First-principles data

compound; symmetry; case; functional; remark; result
Ir2ZnB2; I4/mmm; -; PBEsol + spin-orbit coupling; -; "intraband plasma frequency Ω_p 2.5 eV; r.m.s. band velocity at the Fermi level 0.49 ×10⁶ m/s; electronic density of states N(E_F) for both spin directions 0.11 per eV per atom; electron-phonon coupling parameter λ_ep 0.09; transport e-ph coupling strength (λ_tr) 0.08; λ_tr-weighted median phonon energy 15 meV"
In2TeSe2; I41md; p-type carriers; HSE06 + spin-orbit coupling; -; "thermopower S with 1e+18 carriers/cm³ at room temperature 434 uV/K; thermopower S with 1e+19 carriers/cm³ at room temperature 244 uV/K; thermopower S with 1e+20 carriers/cm³ at room temperature 102 uV/K; thermopower S with 1e+21 carriers/cm³ at room temperature 59 uV/K"
Ag2P2O5F2; C2/c; electrons; r²SCAN + spin-orbit coupling; -; "thermopower S with 1e+18 carriers/cm³ at 900 K -547 uV/K; thermopower S with 1e+19 carriers/cm³ at 900 K -350 uV/K; thermopower S with 1e+20 carriers/cm³ at 900 K -166 uV/K"
Cs2LiAsO4; Cmc21; at 300 K; r2SCAN; -; "lattice contribution to the thermal conductivity along a within one grain of size 100 nm 1.2 W/m·K; lattice thermal conductivity along the b axis within a single 100 nm grain 0.56 W/m·K; lattice contribution to the thermal conductivity along c within one grain of size 100 nm 0.81 W/m·K"
Sr2SnO2Se2; C2/m; at 300 K; r2SCAN; -; "50% thermal conductivity accumulation frequency at 100 nm grain size 72 cm-1; 90% thermal conductivity accumulation frequency at 100 nm grain size 361 cm-1"
K2PdAs2; Cmcm; -; r²SCAN + spin-orbit coupling; The undoped crystal's own electrons and holes change the coefficient by 10 μV/K or more up to 10¹⁸ per cm³ at 600 K and up to 10¹⁹ at 900 K, and the second set's often at heavier doping and lower temperature too. Those values hang on the gap, and on giving electrons and holes the same relaxation time. r2SCAN usually makes a gap too narrow. HSE06 gives these bands a gap of 1.53 eV; "undoped electrical conductivity over relaxation time at 600 K 0.0080 ×10¹⁸ per Ω m s; undoped electrical conductivity over relaxation time at 900 K 0.18 ×10¹⁸ per Ω m s"
BaSbF7; P-1; -; r2SCAN; -; "ε_∞ 2.24; lattice contribution to the permittivity ε_latt 5.46; refractive index 1.50; n_max − n_min 0.025; below-bandgap Fresnel reflectance 0.040; clamped-ion polarisability 9.33 Å³ per formula unit"
K4CaU3O12; Im-3m; -; r2SCAN; -; E_f -3.06 eV per atom
Cr2VMoO6; R3; at 600 K; r²SCAN+U; -; "50% thermal conductivity accumulation frequency at 100 nm grain size 112 cm-1; 90% thermal conductivity accumulation frequency at 100 nm grain size 270 cm-1"
BaYAgTe2Se; Cmcm; -; r²SCAN and r²SCAN+rVV10; -; ε(0) 15.2
KGaCr2O8; C2/m; -; r2SCAN; -; "highest lattice vibrational frequency 1048 cm-1; highest zone-center longitudinal optical phonon frequency 1048 cm-1; average phonon wavenumber 403 cm-1; Debye temperature from the mean phonon frequency 773 K; widest gap in the phonon density of states 331 cm-1; phonon zero-point energy E_ZP 74.9 meV per atom"
LaY3Sc4O12; Pm; -; r2SCAN; signs depend on the cell's orientation; "ionic Pockels coefficient r42 -0.49 pm/V; ionic Pockels coefficient r23 0.48 pm/V; ionic Pockels coefficient r62 0.35 pm/V; ionic Pockels coefficient r21 -0.42 pm/V; ionic Pockels coefficient r33 -0.29 pm/V; ionic Pockels coefficient r13 0.22 pm/V"
DyCuS2; Pnma; at 300 K; r2SCAN; -; "heat-carrier mean free path (median) 37 nm; thermal-conductivity-weighted median phonon group velocity 2.1 km/s; median relaxation time τ of the heat carriers 15 ps"
Sr5Si3; I4/mcm; -; r²SCAN + spin-orbit coupling; The undoped crystal's own electrons and holes change the coefficient by 10 μV/K or more up to 10²¹ per cm³ at 300 K, up to 10²¹ at 600 K and up to 10²¹ at 900 K, and the second set's often at heavier doping and lower temperature too. Those values hang on the overlap, and on giving electrons and holes the same relaxation time. r2SCAN can close a real gap. HSE06 gives these bands no gap; "thermoelectric power of the undoped crystal at room temperature 11 uV/K; thermoelectric power of the undoped crystal at 600 K 10 uV/K; thermoelectric power of the undoped crystal at 900 K 0 uV/K"
MgCrF4; C2/c; at 600 K; r²SCAN+U; -; "cubic anharmonicity of the forces at classical thermal amplitudes as a percentage of the harmonic term 28; four-phonon scattering as a percentage of all scattering of heat-carrying phonons 22; percentage contribution of tunneling to thermal conductivity 30"
BaAl2Sb2O7; R32; p-type carriers; HSE06 + spin-orbit coupling; -; "thermopower S with 1e+18 carriers/cm³ at 900 K 754 uV/K; thermopower S with 1e+19 carriers/cm³ at 900 K 556 uV/K; thermopower S with 1e+20 carriers/cm³ at 900 K 359 uV/K; thermopower S with 1e+21 carriers/cm³ at 900 K 175 uV/K"